DFT results

Crystal & Space group & Case & Theory & Remark & Result \\
\hline
IrAu2Zn5 & C2/m & neutral Au vacancy, 32-atom cell & SOGGA & - & electronic density of states near the Fermi level (within about 0.4 eV) 0.300 states/eV per atom \\
Sn5Si7 & Pmm2 & neutral vacancy on the Si sublattice (V_Si) (site 3 of 7), 24-atom cell & r2SCAN & doubtful & M_tot per cell 0.219 Bohr magnetons; maximum spin magnetic moment on a single atom 0.028 Bohr magnetons \\
Zn3Be2SSe4 & I-4m2 & - & r2SCAN+rVV10 & - & electron effective mass 0.21 m0 \\
Nb3Ti & Fm-3m & neutral vacancy on the Nb sublattice (V_Nb) (next to 8 Nb), 32-atom cell & HSE03 & - & electronic density of states near the Fermi level (within about 0.4 eV) 1.157 states/eV per atom \\
V2Mo2Ge3Si5 & Amm2 & Ti substituting for V (next to 3 Ge and 7 Si), 1 in 6 & HSE06 & - & energy of substitution 0.0 eV \\
cadmium hexafluorozirconate & Fm-3m & (0 0 1) face, 12.7 Å film & PBEsol & - & EA 4.2 eV \\
Ni2PdFe2Mn & P4/mmm & - & r2SCAN & - & formation energy from the elements -0.1 eV/atom \\
Sn4Ge4SeTe7 & P1 & neutral Se-on-Ge antisite (site 1 of 4), 32-atom cell, from the pure elements & MACE-MPA-0 (machine-learned potential) & - & E_form 0.8 eV \\